ωB97M-V without VV10//ωB97X-D3(BJ) predicts that gaseous MnI(CO)4 (name: tetracarbonyliodomanganese) has a dipole moment of 2.28 D.

scalar-relativistic r²SCAN predicts that an isolated pair of neutral Te and Os atoms (lowest electronic state found, positive if the Os end is positive) has a dipole moment (1.5 Å apart) of -0.68 D, a dipole moment (1.6 Å apart) of -0.54 D, a dipole moment (1.8 Å apart) of 0.30 D, a dipole moment (2 Å apart) of 0.48 D and a dipole moment (2.2 Å apart) of 1.78 D.

PBE0-D3(BJ) predicts that gaseous Al(CH3)Cl2 has a dipole moment of 2.05 D, a HOMO energy of -8.89 eV, a theoretical HOMO-LUMO gap of 7.95 eV, a zero-point energy of 101.7 kJ/mol and a standard entropy at 298 K of 331 J/(mol K).

scalar-relativistic r²SCAN predicts that the He–Te pair (neutral atoms, isolated) (lowest state found, a positive value means Te is the positive end of the dipole) has a dipole moment (2.4 Å apart) of -0.49 D, a dipole moment (2.6 Å apart) of -0.33 D, a dipole moment (2.8 Å apart) of -0.22 D and a dipole moment (3 Å apart) of -0.14 D.

scalar-relativistic r²SCAN predicts that the P–Bi pair (neutral atoms, isolated) (lowest state found, a positive value means Bi is the positive end of the dipole) has a dipole moment (0.7 Å apart) of 2.21 D, a dipole moment (0.8 Å apart) of 3.73 D, a dipole moment (0.9 Å apart) of 3.28 D, a dipole moment (1 Å apart) of 2.45 D, a dipole moment (1.1 Å apart) of 1.72 D and a dipole moment (1.2 Å apart) of 1.16 D.

rev-vdW-DF2 predicts that gaseous Cu2(C9H18N2)2(OtBu)2 (C9H18N2 has SMILES CC(C)N1[C-]=[N+](C(C)C)CC1) (from the crystal with space group P21/c, 2 formula units per primitive cell) has a dipole moment of 0.00 D, a mean Cu-C bond length of 1.838 Å and a mean Cu-O bond length of 1.970 Å.

ωB97M-V without VV10//ωB97X-D3(BJ) gives gaseous La(CF3)2 (name: bis(trifluoromethyl)lanthanum) a dipole moment of 3.75 D.

ωB97M-V without VV10//ωB97X-D3(BJ) gives gaseous BBr3(thf) (name: tribromo(tetrahydrofuran)boron) a dipole moment of 7.31 D.

ωB97X-D3(BJ) predicts that gaseous MoO(OH)2Cl2 has a dipole moment of 1.88 D.

scalar-relativistic r²SCAN predicts that the Ni–Ba pair (neutral atoms, isolated) (lowest state found, a positive value means Ba is the positive end of the dipole) has a dipole moment (0.7 Å apart) of 2.07 D, a dipole moment (0.8 Å apart) of 0.98 D, a dipole moment (0.9 Å apart) of 1.86 D, a dipole moment (1 Å apart) of 3.38 D, a dipole moment (1.1 Å apart) of 4.48 D and a dipole moment (1.2 Å apart) of 5.06 D.

scalar-relativistic r²SCAN gives the Rh–Pd pair (neutral atoms, isolated) (lowest state found, a positive value means Pd is the positive end of the dipole) a dipole moment (1.4 Å apart) of -0.19 D, a dipole moment (1.5 Å apart) of -0.21 D, a dipole moment (1.6 Å apart) of -0.28 D, a dipole moment (1.8 Å apart) of -0.28 D, a dipole moment (2 Å apart) of -0.29 D and a dipole moment (2.2 Å apart) of -0.32 D.

scalar-relativistic r²SCAN gives an isolated pair of neutral Sn and Au atoms (lowest electronic state found, positive if the Au end is positive) a dipole moment (0.4 Å apart) of 0.78 D, a dipole moment (0.45 Å apart) of -0.53 D, a dipole moment (0.5 Å apart) of 2.24 D, a dipole moment (0.6 Å apart) of -1.00 D, a dipole moment (0.7 Å apart) of -1.67 D and a dipole moment (0.8 Å apart) of -1.88 D.

PBE0-D3(BJ) predicts that gaseous Ti(NMe2)4(NMe3) has a dipole moment of 0.37 D, a HOMO energy of -5.74 eV, a theoretical HOMO-LUMO gap of 5.32 eV, a zero-point energy of 1175.4 kJ/mol, a standard entropy at 298 K of 746 J/(mol K) and a harmonic wavenumber of the strongest infrared band of 991 cm-1.

rev-vdW-DF2 gives gaseous Mn(CO)4(NO) (from the crystal with space group C2/c, 2 formula units per primitive cell) (remark: the crystal's bond lengths may be wrong, to judge by measurements) a dipole moment of 0.44 D, a lowest harmonic wavenumber of 47 cm-1, a mean Mn-C bond length of 1.838 Å and a mean Mn-N bond length of 1.684 Å.

scalar-relativistic r²SCAN gives the Cl–Ru pair (neutral atoms, isolated) (lowest state found, a positive value means Ru is the positive end of the dipole) a dipole moment (1.2 Å apart) of 0.92 D, a dipole moment (1.3 Å apart) of 0.99 D, a dipole moment (1.4 Å apart) of 1.00 D, a dipole moment (1.5 Å apart) of 1.30 D, a dipole moment (1.6 Å apart) of 1.49 D and a dipole moment (1.8 Å apart) of 2.15 D.

scalar-relativistic r²SCAN predicts that the K–Cd pair (neutral atoms, isolated) (lowest state found, a positive value means Cd is the positive end of the dipole) has a dipole moment (3.25 Å apart) of -1.23 D and a dipole moment (3.5 Å apart) of -1.55 D.

ωB97M-V without VV10//ωB97X-D3(BJ) predicts that gaseous WBr (name: tungsten monobromide) has a dipole moment of 3.34 D.

scalar-relativistic r²SCAN predicts that an isolated pair of neutral Na and S atoms (lowest electronic state found, positive if the S end is positive) has a dipole moment (0.9 Å apart) of -2.32 D, a dipole moment (1 Å apart) of -2.29 D, a dipole moment (1.1 Å apart) of -2.46 D, a dipole moment (1.2 Å apart) of -2.97 D, a dipole moment (1.3 Å apart) of -3.84 D and a dipole moment (1.4 Å apart) of -4.84 D.

scalar-relativistic r²SCAN predicts that an isolated pair of neutral Ca and Pd atoms (lowest electronic state found, positive if the Pd end is positive) has a dipole moment (2 Å apart) of -4.09 D.

ωB97X-D3(BJ) predicts that gaseous MoO2(Si(OSiH3)3)Br (remark: a species has a lower, rearranged form) has a dipole moment of 1.07 D.

scalar-relativistic r²SCAN predicts that the Sn–Lu pair (neutral atoms, isolated) (lowest state found, a positive value means Lu is the positive end of the dipole) has a dipole moment (0.9 Å apart) of 5.03 D, a dipole moment (1 Å apart) of 4.93 D, a dipole moment (1.1 Å apart) of 6.72 D, a dipole moment (1.2 Å apart) of 6.69 D, a dipole moment (1.3 Å apart) of 3.81 D and a dipole moment (1.4 Å apart) of 3.67 D.

ωB97M-V without VV10//ωB97X-D3(BJ) gives gaseous BF(OH)2 (name: fluorodihydroxyborane) a dipole moment of 1.86 D.

scalar-relativistic r²SCAN gives the Cd–Cs pair (neutral atoms, isolated) (lowest state found, a positive value means Cs is the positive end of the dipole) a dipole moment (0.8 Å apart) of -2.67 D, a dipole moment (0.9 Å apart) of 1.78 D, a dipole moment (1 Å apart) of 2.76 D, a dipole moment (1.1 Å apart) of 4.23 D, a dipole moment (1.2 Å apart) of 5.16 D and a dipole moment (1.3 Å apart) of 5.80 D.

ωB97M-V without VV10//ωB97X-D3(BJ) predicts that gaseous WO2Cl2 (name: dichlorodioxotungsten) has a dipole moment of 1.94 D.